Relaxed structures from a DFT study of these cases:
- an O vacancy with 2 N in place of 2 O beside it near the interface of amorphous SiO2 on amorphous InGaZnO4
- an O vacancy near the interface of amorphous SiO2 on amorphous InGaZnO4

They can include metastable forms and reference structures, such as a clean host or a free molecule. Learned potentials proposed many of the starting structures, and made any amorphous part.

A periodic cell (Ga20In20N2O147Si35Zn20, charge +1, net moment 1 μB), relaxed in r2SCAN:
244
Lattice="11 0 0 0 11 0 0 0 26.3236" pbc="T T T"
O 6.872 4.537 0.045
Si 9.315 10.102 0.119
O 7.617 9.973 0.227
O 4.657 10.273 0.307
O 6.692 1.887 0.42
O 9.756 0.559 0.523
Zn 8.821 2.152 0.594
O 4.625 3.761 0.61
Zn 0.469 5.763 0.569
O 1.544 7.458 0.571
Ga 6.267 0.155 0.785
O 2.095 2.521 0.763
O 1.985 10.419 0.881
In 5.406 5.797 0.977
O 9.576 6.018 1.016
O 6.671 7.453 1.171
O 10.027 9.038 1.153
In 8.676 7.576 1.904
Ga 0.876 8.763 1.91
Zn 2.985 3.888 1.988
O 9.069 3.278 2.142
In 1.825 1.038 2.239
O 1.057 4.757 2.234
Zn 4.537 9.445 2.575
O 6.062 10.853 2.575
O 4.265 5.446 2.721
O 2.635 8.486 2.848
Ga 10.671 3.652 2.907
O 5.976 2.873 3.187
O 10.885 7.545 3.172
O 0.656 10.272 3.232
O 3.124 2.535 3.441
Zn 7.842 2.596 3.402
O 3.477 10.949 3.359
O 0.449 2.077 3.454
O 8.141 8.61 3.612
Ga 5.523 4.534 3.809
Zn 3.601 7.039 3.76
O 6.992 5.654 3.861
Zn 0.758 5.958 3.868
Zn 7.484 10.374 3.864
In 5.03 1.218 4.017
O 8.539 0.975 4.215
O 5.058 8.339 4.207
Ga 2.217 9.857 4.172
O 10.29 4.623 4.511
Zn 6.741 7.473 4.648
In 10.59 0.604 4.715
In 9.856 8.203 4.885
O 2.338 6.18 4.984
Ga 2.477 2.181 5.145
O 1.673 0.526 5.448
In 8.346 5.097 5.426
O 6.335 10.953 5.414
O 4.729 4.598 5.463
O 7.242 3.288 5.601
O 2.535 8.996 5.728
O 4.192 1.827 5.88
O 8.325 7.146 5.879
O 9.928 9.976 5.902
Zn 5.117 9.367 5.959
O 1.813 3.56 6.224
In 7.883 1.381 6.311
O 10.07 1.949 6.305
Zn 10.838 3.736 6.326
Ga 3.102 4.943 6.275
O 0.085 7.072 6.262
Ga 1.875 7.474 6.524
Ga 5.636 3.578 6.77
O 6.021 7.855 6.888
O 9.424 4.846 7.273
In 2.109 10.449 7.299
O 3.128 6.395 7.436
O 4.274 10.162 7.536
Ga 4.518 0.988 7.616
O 6.094 1.893 7.655
O 6.536 4.964 7.714
Ga 10.171 6.532 7.849
Ga 7.542 8.225 7.79
Zn 10.317 9.448 7.766
O 3.96 3.9 7.874
Zn 5.204 6.532 8.103
O 1.508 8.536 8.188
O 2.8 1.245 8.261
Zn 10.414 1.552 8.306
O 0.375 10.921 8.342
N 8.569 2.13 8.355
Ga 2.408 3.008 8.512
N 9.227 8.042 8.539
Ga 8 4.038 8.56
O 0.585 3.116 8.768
O 0.538 5.853 8.886
O 6.975 9.461 9.139
Ga 6.779 1.468 9.54
In 2.305 6.914 9.47
O 4.338 7.655 9.479
In 4.903 9.587 9.713
O 5.087 0.687 9.755
Zn 4.896 4.086 9.815
O 6.688 3.343 9.905
Ga 10.812 4.372 9.908
O 8.999 4.898 9.905
Zn 1.038 9.683 10.056
O 3.201 3.032 10.262
O 6.467 6.399 10.449
O 3.669 5.534 10.545
In 8.61 9.12 10.523
O 2.909 10.106 10.705
O 10.324 10.356 10.656
O 7.868 0.908 10.924
In 3.233 1.111 10.964
O 1.448 8.007 11.109
Ga 8.024 5.881 11.207
O 9.999 2.736 11.307
Ga 4.902 6.754 11.329
O 0.738 4.955 11.388
Ga 10.565 0.951 11.601
Zn 2.604 4.277 11.61
O 9.183 7.246 11.616
In 7.904 2.877 11.797
O 1.321 1.468 11.898
O 4.81 8.542 11.986
O 5.786 2.554 12.294
In 0.273 6.866 12.404
O 7.579 9.359 12.37
O 7.62 4.769 12.605
In 2.779 8.977 12.73
Zn 0.026 3.804 12.796
Zn 7.962 0.224 12.944
O 3.716 1.077 13.03
O 4.617 5.797 13.083
O 9.965 0.064 13.184
O 2.256 6.98 13.441
Zn 8.583 8.005 13.443
Ga 5.847 9.242 13.431
O 6.073 0.127 13.508
Si 5.234 1.544 13.478
O 2.476 4.283 13.492
O 10.34 5.47 13.646
O 10.477 8.439 13.611
O 8.297 2.063 13.795
O 1.392 10.265 13.788
In 5.978 4.248 13.908
Si 3.166 5.703 13.926
In 1.837 1.487 13.989
Si 10.808 9.953 14.049
O 10.93 2.524 14.171
O 6.833 7.957 14.41
O 4.152 9.277 14.46
O 5.273 2.495 14.759
Si 9.45 2.483 14.874
Si 9.786 5.414 15.165
O 9.072 3.984 15.388
O 8.729 6.646 15.378
O 6.356 5.454 15.453
O 3.474 5.734 15.51
Si 7.095 6.834 15.598
O 10.277 10.089 15.573
O 2.235 1.977 15.873
O 0.046 5.58 16.146
Si 4.117 9.716 16.05
O 9.581 1.541 16.173
O 5.397 10.672 16.253
O 2.78 10.503 16.499
Si 9.456 10.998 16.633
O 7.88 10.674 16.659
O 4.455 3.773 17.022
Si 3.645 5.155 17.017
O 6.737 7.452 17.046
O 4.301 8.466 17.041
Si 2.539 1.014 17.107
Si 6.494 0.211 17.3
O 6.363 1.823 17.422
O 2.149 4.968 17.638
Si 0.604 5.45 17.643
Si 5.003 2.568 17.926
Si 5.329 7.522 17.86
O 3.838 1.446 17.984
O 4.526 6.132 17.973
O 10.06 10.725 18.097
O 1.318 1.028 18.161
O 0.512 6.934 18.297
O 10.656 4.451 18.498
O 6.315 10.609 18.799
Si 10.998 0.69 18.994
O 10.096 2 19.304
O 5.743 8.102 19.325
O 5.34 3.14 19.414
O 2.53 8.022 19.643
Si 1.062 7.334 19.748
Si 10.377 3.506 19.777
Si 5.774 9.617 19.938
O 4.232 9.907 20.359
O 0.405 10.99 20.383
O 3.131 4.126 20.454
O 0.078 8.378 20.497
O 1.201 5.997 20.64
O 0.686 3.447 20.722
Si 4.704 3.883 20.677
O 9.133 4.059 20.688
O 5.341 5.358 20.926
Si 3.259 8.746 20.902
Si 1.748 4.569 21.131
Si 0.57 9.698 21.314
O 6.602 9.769 21.319
O 4.019 7.603 21.779
O 2.105 9.457 21.785
O 4.924 3.013 22.027
Si 5.018 6.387 22.127
Si 8.809 3.944 22.266
O 7.51 3.03 22.541
O 6.448 6.999 22.532
O 1.911 4.694 22.733
O 10.728 9.907 22.659
Si 6.651 10.373 22.835
O 5.997 0.848 22.922
O 8.885 8.052 22.876
Si 6.069 2.447 23.007
O 10.138 3.399 23.011
O 8.535 5.404 22.988
O 8.232 10.603 23.145
Si 7.867 6.868 23.243
O 4.373 5.531 23.379
Si 9.382 9.513 23.408
Si 2.919 5.029 23.931
O 5.977 9.424 23.948
O 5.751 2.922 24.536
Si 10.552 3.406 24.576
O 0.716 2.312 24.835
O 2.954 3.662 24.828
O 2.368 6.31 24.786
O 7.628 6.9 24.866
O 9.687 9.491 24.992
O 2.974 0.894 25.231
O 10.895 4.889 25.19
O 2.816 9.072 25.165
O 9.108 3.145 25.321
Si 2.214 2.349 25.468
In 8.706 5.234 25.676
In 6.222 8.403 25.66
Si 2.75 7.546 25.765
Si 3.093 10.45 26.004
Si 5.921 3.216 26.112
O 4.309 7.273 26.245

A periodic cell (Ga20In20N2O147Si35Zn20, charge +1, net moment 1 μB), relaxed in r2SCAN:
244
Lattice="11 0 0 0 11 0 0 0 26.3236" pbc="T T T"
O 6.879 4.466 0.031
Si 9.325 10.083 0.172
O 7.628 9.937 0.31
O 4.668 10.246 0.418
O 6.68 1.824 0.488
O 9.767 0.533 0.619
O 4.622 3.703 0.615
Zn 0.469 5.764 0.561
O 1.587 7.432 0.557
Zn 8.822 2.137 0.69
O 2.108 2.501 0.745
O 1.927 10.358 0.796
Ga 6.305 0.094 0.907
In 5.432 5.745 0.937
O 9.574 5.995 1.015
O 6.684 7.41 1.188
O 10.034 8.981 1.155
Ga 0.891 8.721 1.893
Zn 2.936 3.917 1.967
In 8.673 7.533 1.956
In 1.652 0.977 2.11
O 9.018 3.296 2.212
O 1.055 4.758 2.218
Zn 4.548 9.435 2.631
O 4.298 5.462 2.689
O 2.666 8.507 2.841
O 6.104 10.876 2.754
Ga 10.659 3.669 2.897
O 6.059 3.02 3.102
O 10.919 7.506 3.134
O 3.413 0.006 3.156
O 0.648 10.243 3.188
O 0.37 2.036 3.328
O 3.071 2.64 3.457
In 4.854 1.455 3.596
Zn 7.873 2.597 3.566
Zn 3.614 7.036 3.693
O 8.166 8.601 3.666
Ga 5.581 4.641 3.805
O 7.054 5.72 3.94
Zn 0.779 5.941 3.914
Ga 2.23 9.917 4.136
Zn 7.47 10.32 4.152
O 8.524 0.939 4.319
O 5.094 8.315 4.254
O 10.363 4.58 4.54
In 10.631 0.645 4.707
Zn 6.817 7.494 4.847
In 9.935 8.262 4.842
O 2.407 6.182 4.946
Ga 2.621 2.177 5.21
O 1.77 0.532 5.341
O 4.803 4.557 5.462
In 8.427 5.054 5.451
O 7.346 3.218 5.604
O 4.407 1.656 5.663
O 2.613 8.979 5.68
O 8.525 7.085 5.905
O 10.473 9.927 5.894
Zn 4.651 8.854 6.126
O 1.946 3.581 6.226
O 0.091 7.039 6.165
O 7.329 10.351 6.19
Ga 3.2 5.011 6.272
O 10.236 1.95 6.351
Zn 10.942 3.774 6.409
In 8.081 1.349 6.47
Ga 1.808 7.495 6.51
Ga 5.748 3.571 6.776
O 6.105 7.846 6.947
In 2.048 10.508 7.235
O 9.482 4.869 7.323
O 2.972 6.403 7.443
Ga 4.571 0.942 7.477
Ga 7.436 9.042 7.539
O 4.231 10.136 7.531
O 6.16 1.813 7.628
Ga 9.896 6.763 7.649
O 6.693 4.93 7.692
Zn 10.4 9.567 7.839
O 2.826 1.37 7.885
O 4.088 3.917 7.858
O 1.493 8.639 8.124
Zn 10.534 1.671 8.439
N 8.684 2.162 8.405
Ga 2.472 3.063 8.417
Zn 5.803 6.608 8.446
N 9.021 8.352 8.405
O 0.469 0.035 8.495
Ga 8.043 3.979 8.606
O 0.647 3.355 8.668
O 0.324 6.257 8.849
O 6.852 9.912 9.147
In 2.311 6.993 9.408
O 4.385 7.676 9.46
Ga 6.67 1.301 9.556
O 4.894 0.763 9.738
Ga 10.823 4.706 9.677
In 4.774 9.649 9.737
Zn 4.864 4.027 9.817
O 6.651 3.248 9.87
O 8.977 4.868 9.953
Zn 1.029 9.728 10.127
O 3.137 3.014 10.202
O 6.415 6.349 10.407
O 3.604 5.537 10.512
In 8.535 9.257 10.454
O 2.876 10.152 10.767
O 10.321 10.363 10.752
O 7.765 0.834 10.945
In 3.201 1.155 11.09
O 1.468 8.01 11.102
Ga 8.012 5.897 11.198
O 9.88 2.599 11.337
O 0.639 4.987 11.31
Ga 4.827 6.736 11.323
Zn 2.462 4.284 11.511
O 9.139 7.292 11.548
Ga 10.585 0.927 11.738
In 7.817 2.824 11.746
O 1.309 1.585 11.971
O 4.76 8.505 12.007
O 5.728 2.55 12.312
O 7.516 9.371 12.324
In 0.228 6.888 12.371
Zn 10.711 3.826 12.62
O 7.591 4.75 12.555
In 2.742 8.94 12.784
Zn 7.94 0.219 12.978
O 4.599 5.732 13.048
O 3.675 1.132 13.14
O 9.931 0.053 13.286
O 2.496 4.16 13.431
O 2.225 6.868 13.406
Zn 8.559 8.053 13.374
Ga 5.818 9.234 13.428
O 6.035 0.123 13.521
Si 5.22 1.551 13.527
O 10.271 5.488 13.621
O 10.434 8.418 13.622
O 1.381 10.201 13.742
O 8.244 2.076 13.805
In 6.017 4.243 13.922
Si 3.154 5.612 13.889
In 1.902 1.983 14.017
O 10.869 2.646 14.132
Si 10.83 9.924 14.082
O 6.851 7.959 14.376
O 4.15 9.246 14.479
O 5.294 2.512 14.8
Si 9.412 2.501 14.867
Si 9.757 5.413 15.163
O 9.009 3.996 15.394
O 6.325 5.492 15.443
O 8.72 6.645 15.435
O 3.449 5.612 15.471
Si 7.091 6.858 15.592
O 10.329 10.047 15.622
O 2.175 2.089 15.978
O 9.61 1.529 16.138
O 0.04 5.539 16.128
Si 4.098 9.738 16.053
O 5.407 10.655 16.26
O 2.775 10.57 16.447
O 7.898 10.673 16.631
Si 9.479 10.991 16.624
Si 3.636 5.113 17.008
O 6.681 7.508 17.012
Si 2.523 1.043 17.129
O 4.48 3.756 17.066
O 4.232 8.503 17.075
Si 6.516 0.185 17.299
O 6.375 1.794 17.444
O 2.139 4.935 17.63
Si 0.597 5.429 17.629
Si 5.282 7.538 17.84
O 4.494 6.139 17.926
O 3.841 1.431 18.003
Si 5.019 2.538 17.957
O 10.041 10.735 18.11
O 1.329 0.987 18.213
O 0.528 6.918 18.279
O 10.643 4.452 18.508
O 6.352 10.566 18.795
Si 10.985 0.678 19.019
O 10.093 1.998 19.314
O 5.717 8.073 19.317
O 5.365 3.094 19.449
O 2.547 8.011 19.635
Si 1.081 7.318 19.731
Si 10.375 3.503 19.787
Si 5.785 9.586 19.933
O 4.248 9.902 20.356
O 0.356 10.974 20.418
O 3.142 4.084 20.451
O 0.095 8.354 20.491
O 1.231 5.98 20.62
O 0.687 3.438 20.727
Si 4.715 3.854 20.694
O 9.137 4.046 20.715
O 5.342 5.337 20.922
Si 3.275 8.736 20.893
Si 1.763 4.551 21.121
Si 0.574 9.67 21.323
O 6.609 9.705 21.32
O 4.039 7.595 21.775
O 2.119 9.449 21.771
O 4.926 3.004 22.06
Si 5.033 6.373 22.12
Si 8.816 3.912 22.291
O 6.47 6.968 22.532
O 7.511 3.007 22.567
O 1.927 4.679 22.723
O 10.762 9.841 22.693
Si 6.675 10.339 22.823
O 6.005 0.808 22.876
O 8.897 8.023 22.928
Si 6.073 2.403 23.017
O 10.133 3.347 23.042
O 8.552 5.369 23.026
O 8.26 10.586 23.101
Si 7.876 6.834 23.268
O 4.391 5.517 23.375
Si 9.394 9.497 23.426
Si 2.938 5.008 23.918
O 6.03 9.413 23.977
O 5.763 2.817 24.565
Si 10.57 3.349 24.602
O 0.754 2.265 24.823
O 2.982 3.637 24.809
O 2.383 6.286 24.774
O 7.619 6.851 24.888
O 9.662 9.53 25.017
O 10.909 4.842 25.2
O 2.908 9.041 25.155
O 3.038 0.868 25.25
O 9.147 3.077 25.382
Si 2.254 2.321 25.452
In 8.718 5.179 25.684
Si 2.792 7.514 25.75
In 6.255 8.371 25.678
Si 3.128 10.415 26.017
Si 5.923 3.141 26.135
O 4.349 7.223 26.218

A periodic cell (Ga20In20N2O147Si35Zn20, charge +2), relaxed in r2SCAN:
244
Lattice="11 0 0 0 11 0 0 0 26.3236" pbc="T T T"
O 6.864 4.54 0.042
Si 9.31 10.105 0.128
O 7.612 9.975 0.221
O 4.643 10.266 0.284
O 6.699 1.892 0.432
O 9.75 0.549 0.591
Zn 8.837 2.156 0.592
O 4.625 3.748 0.62
Zn 0.452 5.759 0.576
O 1.529 7.449 0.565
Ga 6.252 0.155 0.755
O 2.078 2.516 0.774
O 1.971 10.402 0.876
In 5.387 5.8 0.954
O 9.558 6.005 1.03
O 10.011 9.017 1.147
O 6.643 7.46 1.168
In 8.644 7.567 1.898
Ga 0.855 8.753 1.894
Zn 2.989 3.874 1.984
In 1.799 1.017 2.229
O 9.11 3.277 2.16
O 1.057 4.762 2.257
O 6.021 10.86 2.545
Zn 4.518 9.44 2.57
O 4.257 5.441 2.712
O 2.615 8.469 2.848
Ga 10.699 3.652 2.944
O 5.987 2.872 3.237
O 10.883 7.543 3.184
O 0.628 10.271 3.229
Zn 7.841 2.589 3.358
O 3.433 10.937 3.364
O 0.482 2.086 3.513
O 3.123 2.534 3.455
O 8.133 8.608 3.612
Ga 5.527 4.552 3.788
Zn 3.596 7.028 3.751
Zn 7.457 10.368 3.793
O 6.999 5.657 3.851
Zn 0.772 5.976 3.875
In 4.983 1.22 4.004
O 8.518 0.978 4.189
O 5.053 8.317 4.198
Ga 2.182 9.827 4.164
O 10.341 4.591 4.595
In 10.559 0.625 4.721
Zn 6.76 7.478 4.669
In 9.858 8.228 4.887
O 2.348 6.157 4.999
Ga 2.433 2.145 5.138
O 6.273 10.935 5.326
In 8.392 5.08 5.381
O 1.605 0.509 5.483
O 4.745 4.583 5.455
O 7.308 3.311 5.692
O 2.537 8.983 5.725
O 4.127 1.763 5.886
O 8.377 7.093 5.86
Zn 5.068 9.4 5.908
O 9.853 10.017 5.856
Ga 3.107 4.898 6.249
In 7.812 1.253 6.256
O 1.801 3.518 6.29
O 0.102 7.093 6.254
O 9.987 1.981 6.387
Zn 10.804 3.748 6.439
Ga 1.886 7.469 6.553
Ga 5.679 3.591 6.75
O 6.047 7.932 6.86
In 2.087 10.417 7.301
O 9.283 4.914 7.421
O 3.128 6.34 7.436
O 4.278 10.169 7.533
Ga 4.536 1.008 7.641
O 6.137 1.932 7.565
O 3.957 3.825 7.839
O 6.334 5.091 7.79
Ga 10.139 6.711 7.812
Zn 9.708 9.975 7.81
Ga 7.436 8.283 7.937
Zn 5.065 6.636 7.964
O 1.678 8.495 8.24
N 8.534 0.701 8.279
O 2.783 1.202 8.311
Zn 10.352 1.522 8.315
Ga 2.353 2.974 8.417
O 0.373 10.855 8.387
N 9.173 8.179 8.55
O 0.485 3.13 8.699
Ga 7.832 4.561 8.709
O 0.504 5.933 8.829
O 6.883 9.39 9.348
Ga 6.991 1.244 9.397
In 2.344 6.871 9.496
O 4.386 7.633 9.504
O 5.162 0.726 9.659
O 6.898 3.231 9.732
Zn 4.921 3.986 9.697
In 4.812 9.614 9.715
Ga 10.826 4.48 9.817
Zn 1.001 9.577 9.928
O 9.025 4.968 10.055
O 3.16 3.036 10.191
O 3.731 5.487 10.518
O 6.559 6.296 10.521
In 8.598 9.145 10.626
O 2.902 10.094 10.695
O 10.366 10.294 10.714
In 3.181 1.112 10.86
O 7.855 0.777 11.026
O 1.454 7.99 11.108
O 9.96 2.644 11.259
O 0.747 4.939 11.339
Ga 4.949 6.729 11.289
Ga 8.078 5.906 11.418
Ga 10.586 0.902 11.621
Zn 2.631 4.26 11.579
In 7.897 2.821 11.732
O 9.204 7.298 11.729
O 1.317 1.497 11.879
O 4.834 8.507 12.001
O 5.814 2.524 12.231
In 0.315 6.854 12.439
O 7.637 9.363 12.525
Zn 10.992 3.753 12.696
O 7.669 4.668 12.678
In 2.796 8.973 12.716
O 3.715 1.065 12.927
Zn 7.981 0.215 13.056
O 4.65 5.763 13.071
O 9.986 0.024 13.212
Si 5.222 1.509 13.397
O 2.293 6.953 13.421
O 6.052 0.103 13.509
O 2.499 4.254 13.459
Ga 5.835 9.205 13.468
O 10.357 5.425 13.617
Zn 8.646 8.019 13.601
O 10.556 8.414 13.688
O 8.296 2.024 13.806
O 1.429 10.285 13.784
In 5.988 4.242 13.91
Si 3.195 5.669 13.909
In 1.876 1.52 13.951
O 10.931 2.517 14.125
Si 10.864 9.942 14.093
O 6.81 7.903 14.435
O 4.145 9.262 14.466
O 5.231 2.485 14.668
Si 9.473 2.462 14.868
Si 9.806 5.382 15.143
O 8.735 6.619 15.333
O 9.078 3.96 15.37
O 6.382 5.391 15.49
O 3.498 5.697 15.491
Si 7.096 6.785 15.62
O 10.314 10.085 15.607
O 2.28 1.948 15.847
O 0.049 5.566 16.134
Si 4.121 9.694 16.062
O 9.624 1.533 16.168
O 5.4 10.655 16.244
O 2.783 10.472 16.518
O 7.889 10.686 16.623
Si 9.47 10.997 16.65
O 4.457 3.742 17.005
Si 3.651 5.128 17.009
O 4.33 8.435 17.033
Si 2.54 0.991 17.104
O 6.76 7.404 17.068
Si 6.5 0.195 17.291
O 6.35 1.807 17.407
O 2.15 4.948 17.614
Si 0.609 5.443 17.638
Si 4.997 2.551 17.937
Si 5.342 7.492 17.873
O 3.828 1.43 17.992
O 4.533 6.103 17.966
O 1.287 1.034 18.115
O 10.036 10.727 18.125
O 0.531 6.93 18.28
O 10.653 4.452 18.491
O 6.335 10.581 18.782
Si 10.994 0.699 19
O 10.093 2.007 19.306
O 5.754 8.083 19.33
O 5.336 3.131 19.415
O 2.544 8.013 19.636
Si 1.072 7.335 19.738
Si 10.374 3.515 19.78
Si 5.787 9.603 19.936
O 4.245 9.897 20.345
O 0.438 0.003 20.375
O 3.131 4.131 20.44
O 0.089 8.39 20.473
O 1.198 5.999 20.632
O 0.687 3.45 20.716
Si 4.702 3.883 20.68
O 9.132 4.072 20.69
O 5.345 5.353 20.929
Si 3.269 8.739 20.897
Si 1.75 4.572 21.125
Si 0.582 9.702 21.304
O 6.616 9.767 21.311
O 4.026 7.598 21.777
O 2.115 9.453 21.776
O 4.913 3.012 22.029
Si 5.023 6.383 22.131
Si 8.805 3.955 22.269
O 7.5 3.049 22.541
O 6.453 6.998 22.534
O 10.732 9.913 22.642
O 1.917 4.686 22.726
Si 6.658 10.377 22.827
O 6 0.851 22.906
O 8.891 8.063 22.894
Si 6.065 2.449 23.005
O 10.132 3.401 23.013
O 8.542 5.412 23.002
O 8.237 10.614 23.14
Si 7.871 6.878 23.25
O 4.374 5.529 23.385
Si 9.392 9.531 23.407
Si 2.917 5.026 23.929
O 5.979 9.431 23.939
O 5.746 2.909 24.54
Si 10.544 3.406 24.577
O 0.703 2.311 24.845
O 2.943 3.665 24.839
O 2.353 6.307 24.775
O 7.624 6.91 24.873
O 9.707 9.538 24.992
O 2.957 0.895 25.235
O 10.884 4.889 25.197
O 2.793 9.067 25.153
O 9.1 3.144 25.322
Si 2.202 2.35 25.473
In 6.206 8.408 25.65
In 8.7 5.238 25.669
Si 2.731 7.542 25.753
Si 3.077 10.443 25.992
Si 5.922 3.212 26.112
O 4.29 7.275 26.234

A periodic cell (Ga20In20N2O147Si35Zn20, charge +2), relaxed in r2SCAN:
244
Lattice="11 0 0 0 11 0 0 0 26.3236" pbc="T T T"
O 6.818 4.564 0.044
Si 9.25 10.147 0.129
O 7.551 10.012 0.224
O 6.63 1.924 0.403
O 4.529 10.321 0.39
O 9.681 0.593 0.591
Zn 8.759 2.201 0.649
O 4.561 3.802 0.596
Zn 0.445 5.786 0.555
O 1.498 7.484 0.571
Ga 6.189 0.196 0.741
O 1.992 2.551 0.766
O 1.842 10.442 0.878
In 5.363 5.834 0.953
O 9.56 6.019 1.069
O 9.961 9.059 1.141
O 6.678 7.452 1.154
Zn 2.955 3.924 1.949
Ga 0.796 8.831 1.874
In 8.658 7.581 1.956
In 1.68 1.085 2.236
O 9.055 3.306 2.21
O 1.05 4.82 2.243
Zn 4.431 9.546 2.487
O 5.99 10.962 2.542
O 4.261 5.504 2.717
O 2.512 8.546 2.838
Ga 10.651 3.755 2.951
O 5.951 2.976 3.175
O 10.805 7.628 3.189
O 3.357 0.01 3.329
O 0.532 10.357 3.275
O 3.074 2.579 3.384
Zn 7.814 2.714 3.505
O 0.422 2.186 3.57
O 8.107 8.691 3.63
Zn 3.566 7.111 3.664
Ga 5.555 4.644 3.801
Zn 0.754 6.069 3.844
Zn 7.405 10.448 3.782
In 4.913 1.325 3.908
O 7.028 5.769 3.859
O 5 8.419 4.084
Ga 2.118 9.909 4.145
O 8.476 1.032 4.278
O 10.316 4.761 4.535
Zn 6.688 7.566 4.625
In 10.502 0.75 4.821
In 9.836 8.36 4.901
O 2.335 6.311 4.96
Ga 2.389 2.25 5.085
O 6.192 10.975 5.318
In 8.41 5.193 5.403
O 1.546 0.632 5.502
O 7.266 3.406 5.546
O 4.778 4.749 5.472
O 2.539 9.126 5.719
O 4.11 1.878 5.803
Zn 4.964 9.415 5.837
O 8.325 7.26 5.923
O 9.81 10.122 5.973
O 1.825 3.701 6.087
Ga 3.104 5.022 6.2
In 7.604 1.308 6.256
O 0.101 7.233 6.273
O 9.932 2.339 6.426
Zn 10.963 3.967 6.5
Ga 1.899 7.587 6.499
Ga 5.66 3.664 6.731
O 5.972 7.9 6.725
O 9.447 5.022 7.31
In 2.064 10.567 7.31
O 3.116 6.456 7.393
Ga 4.539 1.067 7.53
O 4.262 10.232 7.475
O 6.073 2.022 7.559
N 9.005 2.161 7.64
Ga 7.543 8.202 7.638
O 6.554 4.935 7.844
Zn 10.168 9.673 7.843
O 3.998 4.015 7.875
Zn 5.137 6.594 7.888
Ga 10.209 6.695 7.85
O 2.832 1.32 8.221
O 1.637 8.609 8.214
O 0.365 0.004 8.446
Ga 8.15 3.878 8.414
N 9.202 8.136 8.517
Ga 2.56 3.075 8.611
O 0.717 3.301 8.659
Zn 10.465 1.642 8.871
O 0.523 6.029 8.974
O 6.903 9.301 9.085
O 4.458 7.575 9.445
In 2.402 6.926 9.452
In 4.847 9.552 9.518
Zn 5.308 4.385 9.632
O 4.989 0.625 9.699
O 6.952 3.162 9.847
Ga 10.975 4.477 9.886
O 9.101 4.613 9.966
Zn 1.088 9.544 9.999
O 3.293 2.953 10.328
Ga 6.399 1.466 10.399
O 3.679 5.521 10.52
O 6.396 5.999 10.512
In 8.533 9.03 10.483
O 2.956 9.996 10.671
O 10.367 10.048 10.716
O 10.222 2.205 10.784
O 7.941 0.743 11.043
In 3.216 1.015 10.977
O 1.521 7.919 11.134
Ga 8.062 5.699 11.154
Ga 4.911 6.688 11.346
O 0.788 4.825 11.478
Ga 10.686 0.61 11.642
Zn 2.748 4.241 11.597
O 9.157 7.096 11.557
In 8.431 2.788 11.655
O 1.387 1.166 11.99
O 5.738 2.147 12.026
O 4.828 8.412 12.04
In 0.277 6.803 12.342
O 7.566 9.218 12.354
O 7.756 4.531 12.544
In 2.822 8.885 12.731
Zn 8.001 0.105 12.97
O 3.741 0.831 13.071
O 4.707 5.674 13.094
Zn 0.628 4.004 13.315
O 9.993 10.903 13.255
Si 5.264 1.354 13.393
O 2.324 6.892 13.434
Zn 8.566 7.872 13.389
O 2.564 4.248 13.516
Ga 5.866 9.11 13.471
O 10.443 8.271 13.62
O 6.141 10.983 13.587
O 8.399 2.018 13.676
O 10.402 5.458 13.698
In 6.176 4.185 13.884
O 1.383 10.035 13.885
O 10.998 2.414 14.049
Si 3.273 5.676 13.956
In 1.855 1.173 14.05
Si 10.789 9.755 14.122
O 6.878 7.829 14.427
O 5.375 2.457 14.538
O 4.179 9.175 14.504
Si 9.534 2.399 14.791
Si 9.829 5.352 15.213
O 9.158 3.885 15.35
O 6.425 5.351 15.477
O 3.533 5.724 15.538
O 8.77 6.551 15.478
O 10.226 9.89 15.628
Si 7.138 6.746 15.653
O 2.26 1.913 15.847
O 9.655 1.407 16.049
Si 4.128 9.653 16.083
O 0.118 5.473 16.156
O 5.385 10.64 16.282
O 2.785 10.457 16.497
Si 9.452 10.91 16.63
O 7.868 10.657 16.675
O 4.469 3.717 16.978
Si 3.684 5.115 17.04
Si 2.545 0.971 17.114
O 6.743 7.393 17.072
O 4.312 8.422 17.097
Si 6.484 0.181 17.327
O 6.349 1.795 17.433
O 2.191 4.935 17.662
Si 0.643 5.405 17.674
Si 4.994 2.543 17.943
Si 5.348 7.477 17.906
O 3.829 1.42 17.998
O 4.571 6.07 18.008
O 1.304 1.001 18.135
O 10.056 10.694 18.099
O 0.512 6.902 18.285
O 10.683 4.412 18.514
O 6.306 10.583 18.823
Si 10.993 0.667 18.989
O 10.092 1.976 19.289
O 5.298 3.157 19.415
O 5.765 8.071 19.36
O 2.501 7.976 19.659
Si 10.372 3.473 19.793
Si 1.021 7.316 19.753
Si 5.753 9.593 19.963
O 4.199 9.867 20.34
O 0.413 10.982 20.375
O 3.098 4.177 20.454
O 0.042 8.38 20.481
O 1.112 5.977 20.646
Si 4.665 3.901 20.684
O 9.108 4.022 20.669
O 0.67 3.414 20.755
Si 3.226 8.717 20.91
O 5.337 5.355 20.959
Si 1.706 4.57 21.148
Si 0.544 9.689 21.313
O 6.552 9.769 21.353
O 3.985 7.586 21.797
O 2.074 9.431 21.789
O 4.853 3.008 22.021
Si 8.758 3.958 22.245
Si 4.994 6.383 22.157
O 7.441 3.073 22.53
O 6.404 7.027 22.58
O 10.697 9.924 22.65
O 1.875 4.714 22.744
O 5.952 0.873 22.93
O 8.514 5.442 22.907
O 8.845 8.096 22.883
Si 6.614 10.403 22.855
Si 6.011 2.472 23.004
O 10.064 3.404 23.023
O 8.198 10.646 23.136
Si 7.855 6.884 23.23
O 4.343 5.525 23.405
Si 9.347 9.557 23.406
Si 2.88 5.038 23.947
O 5.944 9.478 23.995
O 5.684 2.958 24.527
Si 10.481 3.421 24.584
O 0.64 2.321 24.832
O 2.886 3.671 24.841
O 2.339 6.322 24.805
O 7.642 6.898 24.859
O 9.642 9.567 24.995
O 2.892 0.913 25.25
O 10.839 4.907 25.192
O 2.75 9.1 25.175
O 9.05 3.168 25.357
Si 2.131 2.367 25.472
In 6.248 8.392 25.647
In 8.674 5.255 25.728
Si 2.709 7.572 25.771
Si 2.988 10.474 26.025
Si 5.861 3.251 26.099
O 4.275 7.326 26.253
